DFT results

formula  space group  case  method  result
CaCu2GaSi  I4mm  -  rMS-RPBEl  average DOS within approximately ±0.2 eV of the Fermi level 0.392 states/eV per atom
Ni5PTe2  I4/mmm  -  HSE06  calculated band gap 0.0 eV
thallium hexafluoroarsenate  R-3m  -  r2SCAN0  calculated minimum direct energy gap 7.357 eV
CuAgAl10  C2/m  -  PBEsol  average DOS within approximately ±0.4 eV of the Fermi level 0.388 states/eV per atom; ω_max(Γ) of the simulation cell 324.2 cm-1; mixing energy relative to AgAl5 and CuAl5 in the P-3m1 structure 6.294 meV per atom
Ba2CoGa  R3m  uniaxial strain ε = +0.5% along [11-20]  PBEsol  average DOS within approximately ±0.2 eV of the Fermi level 1.167 states/eV per atom; E_strained − E_unstrained 0.019 meV per atom; σ_uniaxial (tensile > 0) 0.044 GPa
As5AlN3P3  P3m1  -  sX-LDA  calculated band gap 0.0 eV
Hf5Pd3  P4/mmm  -  SevenNet-0 (machine-learned potential)  c44 27.82 GPa; Hill-averaged Poisson ratio 0.420; longitudinal acoustic velocity (polycrystalline average) 3.772 km/s; v_t (polycrystal) 1.397 km/s; θ_D from the mean sound velocity 176.0 K
Ni7Cu  Fm-3m  with the lattice vectors of Ni7Ag  PBEsol+SOC  average DOS within approximately ±0.2 eV of the Fermi level 1.516 states/eV per atom; maximum local spin moment 0.610 μB; maximum on-site orbital magnetic moment (absolute value) 0.055 μB